- amorphous oxide of In and Ga in the atomic ratio 1:5, H atom (neighbours Ga at 1.53 Å (which has 3 O); nearest O at 2.56 and 2.62 Å) at an O vacancy holding one H (charge -1; as H on metal; the missing O was bonded to 3 Ga; nearest metals Ga at 1.8 Å, Ga at 1.8 Å, Ga at 2.0 Å, Ga at 3.3 Å and Ga at 3.6 Å): LAK on r2SCAN geometries (remark: such values missed their lab check, which had only other elements; a learned potential made the glass; metals trap two of the electrons, and in HSE06 such forms are almost never as stable as charge +1) nuclear quadrupole coupling constant C_Q of ²H 0.089 MHz, EFG asymmetry parameter η 0.06
- amorphous InGaZnO_x (In/Ga/Zn molar ratio 2/1/3), H atom (neighbours Zn at 1.66 Å (which has 3 O), Zn at 1.72 Å (3 O); nearest O at 2.77 and 2.97 Å) at an O vacancy holding one H (charge +1; as H on metal; the missing O was bonded to 1 Ga and 3 Zn; nearest metals Zn at 1.8 Å, Zn at 2.0 Å, Zn at 2.3 Å, Ga at 2.9 Å and Zn at 3.4 Å): HSE06 on r2SCAN geometries (remark: such values missed their lab check, which had only other elements; a learned potential made the glass) nuclear quadrupole coupling constant C_Q of ²H 0.049 MHz, EFG asymmetry parameter η 0.86
- amorphous oxide of Ga and Zn in the atomic ratio 1:1, H atom (neighbours Zn at 1.58 Å (which has 3 O), Zn at 1.89 Å (4 O); nearest O at 2.61 and 2.74 Å) at an O vacancy with one H 2.2 Å away (charge -1; as H on metal; the missing O was bonded to 1 Ga and 3 Zn; the metals nearest to the vacant site are Zn at 1.5 Å, Zn at 1.9 Å, Zn at 2.1 Å, Ga at 2.3 Å and Ga at 3.4 Å): HSE06 on r2SCAN geometries (remark: such values missed their lab check, which had only other elements; a learned potential made the glass; the structure isn't a minimum in HSE06; metals trap two of the electrons) nuclear quadrupole coupling constant C_Q of ²H 0.063 MHz, EFG asymmetry parameter η 0.34
- amorphous oxide of In and Ga in the atomic ratio 2:1, H atom (neighbours Ga at 1.66 Å (which has 3 O), In at 2.19 Å (5 O), In at 2.44 Å (5 O); nearest O at 2.66 and 2.84 Å) at an O vacancy holding two H (charge +2; as one H on metal and a hydroxyl; the missing O was bonded to 2 In and 2 Ga; nearest metals Ga at 1.9 Å, In at 2.2 Å, In at 2.3 Å, Ga at 3.3 Å and Ga at 3.5 Å): r2SCAN meta-GGA (remark: such values missed their lab check, which had only other elements; a learned potential made the glass) nuclear quadrupole coupling constant C_Q of ²H 0.055 MHz, EFG asymmetry parameter η 0.48
- amorphous InGaZnO_x (In/Ga/Zn molar ratio 1/1/2), H atom (neighbours Zn at 1.60 Å (which has 3 O), Zn at 1.85 Å (4 O); nearest O at 2.58 and 2.74 Å) at an O vacancy holding two H (charge 0; as two H on metals; the missing O was bonded to 1 Ga and 2 Zn; nearest metals Ga at 1.9 Å, Zn at 1.9 Å, Zn at 2.1 Å, Zn at 3.1 Å and Ga at 3.3 Å): HSE06 on r2SCAN geometries (remark: such values missed their lab check, which had only other elements; a learned potential made the glass) nuclear quadrupole coupling constant C_Q of ²H 0.065 MHz, EFG asymmetry parameter η 0.36
- amorphous InGaZnO_x (In/Ga/Zn molar ratio 5/1/6), H atom (neighbours Zn at 1.71 Å (which has 3 O), Zn at 1.74 Å (3 O), Zn at 2.03 Å (3 O); nearest O at 2.66 and 2.83 Å) at an O vacancy holding two H (charge +2; as one H on metal and a hydroxyl; the missing O was bonded to 4 Zn; nearest metals Zn at 1.9 Å, Zn at 1.9 Å, Zn at 2.0 Å, Zn at 2.0 Å and Ga at 3.6 Å): HSE06 on r2SCAN geometries (remark: such values missed their lab check, which had only other elements; a learned potential made the glass; the sign means little, as η is near 1) nuclear quadrupole coupling constant C_Q of ²H 0.042 MHz, EFG asymmetry parameter η 0.95
- amorphous InGaZnO_x (In/Ga/Zn molar ratio 1/4/1), H atom (neighbours Ga at 1.58 Å (which has 3 O), In at 2.41 Å (5 O); nearest O at 2.76 and 2.78 Å) at an O vacancy holding one H (charge +1; as H on metal; the missing O was bonded to 1 In, 2 Ga and 1 Zn; nearest metals Ga at 1.8 Å, In at 2.3 Å, Ga at 2.8 Å, Zn at 2.9 Å and Zn at 3.2 Å): r2SCAN meta-GGA (remark: such values missed their lab check, which had only other elements; a learned potential made the glass) nuclear quadrupole coupling constant C_Q of ²H 0.068 MHz, EFG asymmetry parameter η 0.16
- amorphous In-Zn oxide (In:Zn = 1:2), H atom (neighbours Zn at 1.64 Å (which has 3 O), In at 1.89 Å (4 O), In at 2.45 Å (4 O); nearest O at 2.66 and 2.93 Å) at an O vacancy holding one H (charge +1; as H on metal; the missing O was bonded to 2 In and 1 Zn; nearest metals Zn at 1.8 Å, In at 2.0 Å, In at 2.3 Å, In at 3.2 Å and Zn at 3.5 Å): HSE06 on r2SCAN geometries (remark: such values missed their lab check, which had only other elements; a learned potential made the glass) nuclear quadrupole coupling constant C_Q of ²H 0.053 MHz, EFG asymmetry parameter η 0.80
- amorphous oxide of Ga and Zn in the atomic ratio 1:2, H atom (of a hydroxyl; nearest O at 1.038 and 1.42 Å; its O has Zn at 1.92 Å (which has 4 O), Zn at 2.01 Å (4 O), Zn at 2.09 Å (5 O)) at interstitial H (charge -1; as a hydroxyl; nearest metals Zn at 2.2 Å, Zn at 2.4 Å, Zn at 2.4 Å, Zn at 2.5 Å and Zn at 2.6 Å): HSE06 on r2SCAN geometries (remark: such values missed their lab check, which had only other elements; a learned potential made the glass; metals trap two of the electrons, and in HSE06 such forms are almost never as stable as charge +1; includes a lasting rearrangement of the glass) nuclear quadrupole coupling constant C_Q of ²H 0.118 MHz, EFG asymmetry parameter η 0.18
- InGaZnO₄ (amorphous, quench rate = 3 K/ps), H atom (of a hydroxyl; nearest O at 0.967 and 2.08 Å; its O has Zn at 2.00 Å (which has 3 O), In at 2.08 Å (6 O)) at interstitial H (charge -1; as a hydroxyl; nearest metals Zn at 2.5 Å, In at 2.5 Å, Zn at 2.5 Å, In at 2.6 Å and Zn at 2.6 Å): LAK on r2SCAN geometries (remark: such values missed their lab check, which had only other elements; a learned potential made the glass; it may ionize in a larger cell; metals trap two of the electrons, and in HSE06 such forms are almost never as stable as charge +1; includes a lasting rearrangement of the glass) nuclear quadrupole coupling constant C_Q of ²H 0.288 MHz, EFG asymmetry parameter η 0.08
- amorphous oxide of In and Zn in the atomic ratio 1:1, H atom (neighbours Zn at 1.73 Å (which has 3 O), In at 1.92 Å (5 O); nearest O at 2.78 and 2.79 Å) at interstitial H (charge -1; as H on metal; nearest metals Zn at 1.7 Å, In at 1.9 Å, Zn at 2.9 Å, Zn at 3.3 Å and Zn at 3.4 Å): HSE06 on r2SCAN geometries (remark: such values missed their lab check, which had only other elements; a learned potential made the glass; usually not the lowest form at this charge; includes a lasting rearrangement of the glass) nuclear quadrupole coupling constant C_Q of ²H 0.058 MHz, EFG asymmetry parameter η 0.25
- amorphous InGaZnO_x (In/Ga/Zn molar ratio 10/1/1), H atom (neighbours In at 1.85 Å (which has 4 O), Zn at 1.87 Å (4 O), In at 2.34 Å (3 O); nearest O at 2.42 and 2.47 Å) at an O vacancy with one H 3.6 Å away (charge -1; as H on metal; the missing O was bonded to 3 In and 1 Zn; the metals nearest to the vacant site are In at 1.7 Å, In at 2.0 Å, In at 2.3 Å, In at 3.5 Å and In at 3.9 Å): r2SCAN meta-GGA (remark: such values missed their lab check, which had only other elements; a learned potential made the glass; it may ionize in a larger cell; metals trap two of the electrons, and in HSE06 such forms are almost never as stable as charge +1) nuclear quadrupole coupling constant C_Q of ²H -0.036 MHz, EFG asymmetry parameter η 0.87
- amorphous InGaZnO_x (In/Ga/Zn molar ratio 5/1/3), H atom (neighbours Zn at 1.66 Å (which has 3 O), In at 2.03 Å (5 O), In at 2.20 Å (5 O); nearest O at 2.76 and 2.79 Å) at an O vacancy holding one H (charge +1; as H on metal; the missing O was bonded to 2 In and 2 Zn; nearest metals Zn at 1.8 Å, In at 2.2 Å, In at 2.2 Å, Zn at 2.9 Å and Zn at 3.5 Å): LAK on r2SCAN geometries (remark: such values missed their lab check, which had only other elements; a learned potential made the glass) nuclear quadrupole coupling constant C_Q of ²H 0.052 MHz, EFG asymmetry parameter η 0.67
- amorphous InGaZnO_x (In/Ga/Zn molar ratio 2/3/1), H atom (of a hydroxyl; nearest O at 1.011 and 1.53 Å; its O has Ga at 1.88 Å (which has 4 O), Ga at 1.95 Å (5 O)) at interstitial H (charge +1; as a hydroxyl; nearest metals Ga at 2.3 Å, Ga at 2.5 Å, Ga at 2.5 Å, Ga at 2.9 Å and Zn at 3.0 Å): r2SCAN meta-GGA (remark: such values missed their lab check, which had only other elements; a learned potential made the glass; includes a lasting rearrangement of the glass) nuclear quadrupole coupling constant C_Q of ²H 0.167 MHz, EFG asymmetry parameter η 0.15
- amorphous InGaZnO_x (In/Ga/Zn molar ratio 3/2/1), H atom (neighbours Ga at 1.67 Å (which has 3 O), Ga at 1.68 Å (3 O); nearest O at 2.62 and 2.64 Å) at an O vacancy holding one H (charge -1; as H on metal; the missing O was bonded to 2 In and 2 Ga; nearest metals Ga at 1.7 Å, Ga at 1.9 Å, In at 2.9 Å, In at 3.4 Å and In at 3.4 Å): r2SCAN meta-GGA (remark: such values missed their lab check, which had only other elements; a learned potential made the glass; it may ionize in a larger cell; metals trap two of the electrons, and in HSE06 such forms are almost never as stable as charge +1; includes a lasting rearrangement of the glass) nuclear quadrupole coupling constant C_Q of ²H 0.068 MHz, EFG asymmetry parameter η 0.54
- amorphous oxide of In and Zn in the atomic ratio 5:1, H atom (neighbours In at 1.78 Å (which has 3 O), In at 2.29 Å (5 O); nearest O at 2.63 and 2.78 Å) at an O vacancy holding one H (charge +1; as H on metal; the missing O was bonded to 4 In; nearest metals In at 2.0 Å, In at 2.4 Å, In at 2.5 Å, In at 2.7 Å and Zn at 3.1 Å): LAK on r2SCAN geometries (remark: such values missed their lab check, which had only other elements; a learned potential made the glass) nuclear quadrupole coupling constant C_Q of ²H 0.050 MHz, EFG asymmetry parameter η 0.23
- amorphous oxide of Ga and Zn in the atomic ratio 5:1, H atom (neighbours Ga at 1.56 Å (which has 3 O), Zn at 2.11 Å (4 O); nearest O at 2.54 and 2.69 Å) at an O vacancy holding one H (charge +1; as H on metal; the missing O was bonded to 2 Ga and 1 Zn; nearest metals Ga at 1.6 Å, Zn at 2.3 Å, Ga at 2.8 Å, Ga at 2.8 Å and Ga at 3.2 Å): HSE06 on r2SCAN geometries (remark: such values missed their lab check, which had only other elements; a learned potential made the glass) nuclear quadrupole coupling constant C_Q of ²H 0.079 MHz, EFG asymmetry parameter η 0.11
- amorphous InGaZnO_x (In/Ga/Zn molar ratio 1/2/1), H atom (of a hydroxyl; nearest O at 0.989 and 1.75 Å; its O has Zn at 2.02 Å (which has 4 O), In at 2.22 Å (6 O), In at 2.28 Å (6 O)) at interstitial H (charge -1; as a hydroxyl; nearest metals Zn at 2.3 Å, Ga at 2.6 Å, In at 2.7 Å, In at 2.7 Å and In at 2.8 Å): LAK on r2SCAN geometries (remark: such values missed their lab check, which had only other elements; a learned potential made the glass; metals trap two of the electrons, and in HSE06 such forms are almost never as stable as charge +1; includes a lasting rearrangement of the glass) nuclear quadrupole coupling constant C_Q of ²H 0.217 MHz, EFG asymmetry parameter η 0.06
- amorphous InGaZnO_x (In/Ga/Zn molar ratio 2/1/1), H atom (of a hydroxyl; nearest O at 0.973 and 1.95 Å; its O has Zn at 2.02 Å (which has 4 O), In at 2.11 Å (6 O)) at interstitial H (charge -1; as a hydroxyl; nearest metals Zn at 2.6 Å, Ga at 2.7 Å, In at 2.7 Å, In at 2.7 Å and Zn at 3.1 Å): HSE06 on r2SCAN geometries (remark: such values missed their lab check, which had only other elements; a learned potential made the glass; it may ionize in a larger cell; metals trap two of the electrons, and in HSE06 such forms are almost never as stable as charge +1) nuclear quadrupole coupling constant C_Q of ²H 0.267 MHz, EFG asymmetry parameter η 0.05
- amorphous In-Ga oxide (In:Ga = 1:2), H atom (neighbours Ga at 1.72 Å (which has 4 O), In at 2.01 Å (5 O); nearest O at 2.52 and 2.53 Å) at an O vacancy holding one H (charge +1; as H on metal; the missing O was bonded to 1 In and 2 Ga; nearest metals Ga at 1.9 Å, In at 2.3 Å, Ga at 2.5 Å, Ga at 2.8 Å and Ga at 3.5 Å): HSE06 on r2SCAN geometries (remark: such values missed their lab check, which had only other elements; a learned potential made the glass) nuclear quadrupole coupling constant C_Q of ²H 0.055 MHz, EFG asymmetry parameter η 0.23
- amorphous oxide of Ga and Zn in the atomic ratio 1:5, H atom (of a hydroxyl; nearest O at 0.975 and 2.21 Å; its O has Zn at 2.02 Å (which has 4 O), Zn at 2.06 Å (5 O), Zn at 2.06 Å (4 O)) at interstitial H (charge +1; as a hydroxyl; nearest metals Zn at 2.4 Å, Zn at 2.4 Å, Zn at 2.5 Å, Zn at 2.6 Å and Zn at 2.8 Å): HSE06 on r2SCAN geometries (remark: such values missed their lab check, which had only other elements; a learned potential made the glass; includes a lasting rearrangement of the glass) nuclear quadrupole coupling constant C_Q of ²H 0.273 MHz, EFG asymmetry parameter η 0.02
- amorphous In-Ga-Zn oxide (In:Ga:Zn = 2:1:2), H atom (neighbours Ga at 1.61 Å (which has 3 O), Zn at 1.86 Å (4 O); nearest O at 2.78 and 2.83 Å) at an O vacancy holding one H (charge +1; as H on metal; the missing O was bonded to 2 Ga and 1 Zn; nearest metals Ga at 1.7 Å, Zn at 2.1 Å, Ga at 2.8 Å, Zn at 2.9 Å and In at 3.4 Å): r2SCAN meta-GGA (remark: such values missed their lab check, which had only other elements; a learned potential made the glass; includes a lasting rearrangement of the glass) nuclear quadrupole coupling constant C_Q of ²H 0.077 MHz, EFG asymmetry parameter η 0.13
- amorphous InGaZnO_x (In/Ga/Zn molar ratio 1/1/4), H atom (of a hydroxyl; nearest O at 0.964 and 2.78 Å; its O has Zn at 2.04 Å (which has 4 O), Zn at 2.16 Å (6 O), Zn at 2.19 Å (4 O)) at interstitial H (charge -1; as a hydroxyl; nearest metals Zn at 2.5 Å, Zn at 2.7 Å, Zn at 2.8 Å, Zn at 2.8 Å and Ga at 3.0 Å): LAK on r2SCAN geometries (remark: such values missed their lab check, which had only other elements; a learned potential made the glass; metals trap two of the electrons, and in HSE06 such forms are almost never as stable as charge +1) nuclear quadrupole coupling constant C_Q of ²H 0.313 MHz, EFG asymmetry parameter η 0.03
- amorphous oxide of In and Zn in the atomic ratio 1:3, H atom (of a hydroxyl; nearest O at 1.017 and 3.07 Å; its O has Zn at 1.97 Å (which has 4 O), Zn at 2.00 Å (4 O), Zn at 2.05 Å (4 O); H at 1.30 Å) at two interstitial H from a split H2 (charge 0; as one H on metal and a hydroxyl; the metals nearest to either H are Zn at 1.6 Å, Zn at 2.3 Å, Zn at 2.4 Å, Zn at 2.4 Å and Zn at 2.6 Å): r2SCAN meta-GGA (remark: such values missed their lab check, which had only other elements; a learned potential made the glass) nuclear quadrupole coupling constant C_Q of ²H 0.173 MHz, EFG asymmetry parameter η 0.01
- amorphous In-Ga-Zn oxide (In:Ga:Zn = 3:1:2), H atom (of a hydroxyl; nearest O at 0.973 and 1.85 Å; its O has Ga at 1.89 Å (which has 5 O), In at 2.27 Å (5 O)) at interstitial H (charge -1; as a hydroxyl; nearest metals Ga at 2.4 Å, Ga at 2.5 Å, In at 2.6 Å, In at 2.7 Å and Zn at 3.2 Å): r2SCAN meta-GGA (remark: such values missed their lab check, which had only other elements; a learned potential made the glass; it may ionize in a larger cell; metals trap two of the electrons, and in HSE06 such forms are almost never as stable as charge +1) nuclear quadrupole coupling constant C_Q of ²H 0.262 MHz, EFG asymmetry parameter η 0.09
- amorphous In-Ga-Zn oxide (In:Ga:Zn = 3:1:1), H atom (of a hydroxyl; nearest O at 1.015 and 1.59 Å; its O has Ga at 1.93 Å (which has 4 O), Zn at 2.08 Å (5 O), In at 2.22 Å (6 O)) at interstitial H (charge -1; as a hydroxyl; nearest metals Ga at 2.4 Å, Zn at 2.5 Å, In at 2.6 Å, In at 2.8 Å and In at 2.9 Å): HSE06 on r2SCAN geometries (remark: such values missed their lab check, which had only other elements; a learned potential made the glass; it may ionize in a larger cell; metals trap two of the electrons, and in HSE06 such forms are almost never as stable as charge +1; includes a lasting rearrangement of the glass) nuclear quadrupole coupling constant C_Q of ²H 0.159 MHz, EFG asymmetry parameter η 0.07
- amorphous oxide of In and Ga in the atomic ratio 3:1, H atom (of a hydroxyl; nearest O at 1.000 and 1.73 Å; its O has Ga at 2.05 Å (which has 5 O), In at 2.20 Å (6 O), In at 2.47 Å (5 O)) at interstitial H (charge +1; as a hydroxyl; nearest metals Ga at 2.4 Å, In at 2.6 Å, In at 2.7 Å, In at 2.9 Å and In at 3.1 Å): LAK on r2SCAN geometries (remark: such values missed their lab check, which had only other elements; a learned potential made the glass) nuclear quadrupole coupling constant C_Q of ²H 0.192 MHz, EFG asymmetry parameter η 0.04
- amorphous oxide of Ga and Zn in the atomic ratio 2:1, H atom (neighbours Ga at 1.55 Å (which has 3 O); nearest O at 2.48 and 2.62 Å) at an O vacancy holding two H (charge 0; as two H on metals; the missing O was bonded to 2 Ga and 1 Zn; nearest metals Ga at 1.7 Å, Ga at 1.9 Å, Zn at 2.0 Å, Zn at 3.0 Å and Ga at 3.1 Å): LAK on r2SCAN geometries (remark: such values missed their lab check, which had only other elements; a learned potential made the glass) nuclear quadrupole coupling constant C_Q of ²H 0.079 MHz, EFG asymmetry parameter η 0.19
- amorphous In2O3, H atom (neighbours In at 1.96 Å (which has 5 O), In at 2.00 Å (5 O); nearest O at 2.66 and 2.67 Å) at an O vacancy holding two H (charge +2; as one H on metal and a hydroxyl; the missing O was bonded to 4 In; nearest metals In at 2.1 Å, In at 2.1 Å, In at 2.4 Å, In at 2.6 Å and In at 3.5 Å): LAK on r2SCAN geometries (remark: such values missed their lab check, which had only other elements; a learned potential made the glass) nuclear quadrupole coupling constant C_Q of ²H 0.032 MHz, EFG asymmetry parameter η 0.86
- amorphous oxide of In and Zn in the atomic ratio 2:1, H atom (of a hydroxyl; nearest O at 0.983 and 1.65 Å; its O has Zn at 2.05 Å (which has 4 O), In at 2.13 Å (6 O), In at 2.26 Å (5 O)) at interstitial H (charge -1; as a hydroxyl; nearest metals In at 2.4 Å, In at 2.5 Å, Zn at 2.6 Å, In at 2.7 Å and In at 2.8 Å): LAK on r2SCAN geometries (remark: such values missed their lab check, which had only other elements; a learned potential made the glass; it may ionize in a larger cell; metals trap two of the electrons, and in HSE06 such forms are almost never as stable as charge +1; includes a lasting rearrangement of the glass) nuclear quadrupole coupling constant C_Q of ²H 0.222 MHz, EFG asymmetry parameter η 0.11
- amorphous InGaZnO_x (In/Ga/Zn molar ratio 1/3/6), H atom (neighbours Zn at 1.69 Å (which has 3 O), Zn at 1.72 Å (2 O); nearest O at 2.60 and 2.63 Å) at an O vacancy holding one H (charge -1; as H on metal; the missing O was bonded to 1 Ga and 3 Zn; nearest metals Zn at 1.5 Å, Ga at 1.7 Å, Zn at 2.0 Å, Zn at 2.3 Å and Ga at 3.5 Å): HSE06 on r2SCAN geometries (remark: such values missed their lab check, which had only other elements; a learned potential made the glass; metals trap two of the electrons, and in HSE06 such forms are almost never as stable as charge +1) nuclear quadrupole coupling constant C_Q of ²H 0.055 MHz, EFG asymmetry parameter η 0.36
- amorphous In-Ga-Zn oxide (In:Ga:Zn = 4:1:1), H atom (neighbours Ga at 1.57 Å (which has 3 O), In at 1.99 Å (5 O); nearest O at 2.24 and 2.51 Å) at an O vacancy with one H 3.5 Å away (charge -1; as H on metal; the missing O was bonded to 2 In and 1 Ga; the metals nearest to the vacant site are In at 1.7 Å, In at 1.8 Å, In at 2.1 Å, In at 3.0 Å and In at 3.6 Å): r2SCAN meta-GGA (remark: such values missed their lab check, which had only other elements; a learned potential made the glass; it may ionize in a larger cell; metals trap two of the electrons, and in HSE06 such forms are almost never as stable as charge +1) nuclear quadrupole coupling constant C_Q of ²H 0.095 MHz, EFG asymmetry parameter η 0.09